DFT results

crystal  space group  method  real part of the dielectric function at 633 nm  dielectric loss factor ε″ at 633 nm wavelength
AuCu4La  F-43m, No. 216  DFT (r2SCAN)  17  18
Cu4RhLa  Cmmm, No. 65  DFT (r2SCAN)  -7.6  28
Tl3Ho  Pm-3m, No. 221  DFT (r2SCAN)  -21  18
ScMgNi4  F-43m  DFT (r2SCAN)  -11  15
Al2Ag9Sr  I41/amd, No. 141  DFT (r2SCAN)  -18  6.4
ZrHfCa2As4  P2/m, No. 10  DFT (r2SCAN)  2.7  16
MnF3  Pm-3m, No. 221  r2SCAN+U  -3.2  2.2
Ca2InSi2  Cmmm  DFT (r2SCAN)  -2.1  19